DFT results

V<sub>O3</sub> (threefold site) with one Sr neighbor in 4 nm of HfO<sub>2</sub> over 3.5 nm of SiO<sub>2</sub> was studied in VASP (HSE06 single points, Freysoldt), where its E<sub>binding</sub> equals 1.96 eV, its memory window (MW) equals 2.97 V, its log₁₀(t<sub>ret</sub>/s) equals 7.24 and its log10 erase time (s) equals -2.09.